DFT results

When Cs$_{2}$HfGe$_{3}$O$_{9}$ (P6$_{3}$/m) is calculated with r2SCAN, the rms displacement of Cs along c at 298 K is 0.124 Å, the square root of the mean-square displacement (MSD) of Cs along an axis normal to c at 298 K is 0.127 Å, the rms displacement of Hf along c at 298 K is 0.064 Å, the square root of the mean-square displacement (MSD) of Hf along an axis normal to c at 298 K is 0.076 Å, the rms displacement of Ge along c at 298 K is 0.077 Å and the square root of the mean-square displacement (MSD) of Ge along an axis normal to c at 298 K is 0.073 Å.
We ran r2SCAN on Cd3ZnO4 (Pmn21) and found that its rms vibrational amplitude of O in the a direction at 298 K is 0.104 Å, its rms displacement of O along the b axis at 298 K is 0.107 Å and its rms displacement of O along c at 298 K is 0.107 Å.
When CuI (P-3m1) is calculated with r²SCAN+rVV10, the rms displacement of Cu along c at 298 K is 0.160 Å, the square root of the mean-square displacement (MSD) of Cu along an axis normal to c at 298 K is 0.170 Å, the rms displacement of I along c at 298 K is 0.143 Å and the square root of the mean-square displacement (MSD) of I along an axis normal to c at 298 K is 0.131 Å.
When SrZr$_{4}$N$_{6}$ (Cmcm) is calculated with r2SCAN, the rms vibrational amplitude of Sr in the a direction at 298 K is 0.064 Å, the rms displacement of Sr along the b axis at 298 K is 0.070 Å, the rms displacement of Sr along c at 298 K is 0.076 Å, the rms vibrational amplitude of Zr in the a direction at 298 K is 0.060 Å, the rms displacement of Zr along the b axis at 298 K is 0.058 Å and the rms displacement of Zr along c at 298 K is 0.060 Å.
When Ba$_{2}$CuIrO$_{6}$ (I4/m) is calculated with r2SCAN, the rms displacement of O along c at 298 K is 0.105 Å and the square root of the mean-square displacement (MSD) of O along an axis normal to c at 298 K is 0.090 Å.
We ran r²SCAN+rVV10 on Ba$_{5}$CrN$_{5}$ (C2/m) and found that its rms vibrational amplitude of N in the a direction at 298 K is 0.103 Å, its rms displacement of N along the b axis at 298 K is 0.111 Å and its rms displacement of N along c at 298 K is 0.118 Å.
When Na$_{3}$B$_{20}$ (Cmmm) is calculated with r2SCAN, the rms vibrational amplitude of Na in the a direction at 298 K is 0.125 Å, the rms displacement of Na along the b axis at 298 K is 0.126 Å, the rms displacement of Na along c at 298 K is 0.115 Å, the rms vibrational amplitude of B in the a direction at 298 K is 0.063 Å, the rms displacement of B along the b axis at 298 K is 0.062 Å and the rms displacement of B along c at 298 K is 0.071 Å.
When Ba2Cd2O2TeSe (P3m1) is calculated with r²SCAN+rVV10, the rms displacement of Te along c at 298 K is 0.120 Å, the square root of the mean-square displacement (MSD) of Te along an axis normal to c at 298 K is 0.115 Å, the rms displacement of Se along c at 298 K is 0.118 Å and the square root of the mean-square displacement (MSD) of Se along an axis normal to c at 298 K is 0.105 Å.